Calculations on a Lu atom occupying a La lattice site (LuLa) (next to 3 As, 2 Bi and 1 Sb) in La₄As₂SbBi (#10) (1 in 16) with r2SCAN meta-GGA yield a density of states within about 0.4 eV of the Fermi level of 0.129 states/eV per atom.

Calculations on Ca₂RhAgN (#123) with SCAN+rVV10 yield a density of states within about 0.4 eV of the Fermi level of 0.354 states/eV per atom.

With DFT (PBEsol), we obtain for a Sb atom occupying a Ru lattice site (SbRu) in ruthenium monoboride (#187) (1 in 18) a density of states within about 0.4 eV of the Fermi level of 0.293 states/eV per atom.

With r2SCAN meta-GGA, we obtain for Np₂SO (#123) a density of states within about 0.4 eV of the Fermi level of 0.977 states/eV per atom, a spin polarisation near the Fermi level of 57.18 %, a largest spin moment on one atom of 3.683 μB and an energy of mixing from NpS and NpO in the Fm-3m structure of 161.8 meV/atom.

Calculations on Sr₂Ir₄InSb₃ (#115) with r2SCAN meta-GGA yield a density of states within about 0.4 eV of the Fermi level of 0.527 states/eV per atom.

With HSE06 hybrid DFT, we obtain for Re substituting for Cu in Ba2CuO3 (Immm) (1 in 5) a density of states within about 0.4 eV of the Fermi level of 0.059 states/eV per atom, a spin polarisation near the Fermi level of 2.20 %, a net spin moment of the cell of 1 μB and a largest spin moment on one atom of 0.451 μB.

Calculations on Bi substituting for Se (site 1 of 4) in HfSeTe (P3m1) (1 in 16) with rVV10 yield a density of states within about 0.4 eV of the Fermi level of 0.262 states/eV per atom.

Calculations on neutral antisite Ti on the Pt sublattice (TiPt) (site 3 of 3) in Ti₄CoPt₃Si₄ (#6) (24-atom cell) with HISS yield a density of states within about 0.4 eV of the Fermi level of 0.367 states/eV per atom.

Calculations on MgRuO₄ (#14) with MS0 yield a density of states within about 0.4 eV of the Fermi level of 0.620 states/eV per atom.

Calculations on Fe substituting for Co (site 1 of 2) in MoCo3 (I4/mmm) (6.67% Fe) with DFT (PBEsol) yield a density of states within about 0.4 eV of the Fermi level of 1.135 states/eV per atom, a spin polarisation near the Fermi level of -12.34 %, a net spin moment of the cell of 8.561 μB and a largest spin moment on one atom of 1.772 μB.

Calculations on ZnAl (#129) with r2SCAN+rVV10 (remark: doubtful) yield a density of states within about 0.4 eV of the Fermi level of 0.318 states/eV per atom.

With HSE12s, we obtain for V₃P (#82) a density of states within about 0.4 eV of the Fermi level of 0.515 states/eV per atom.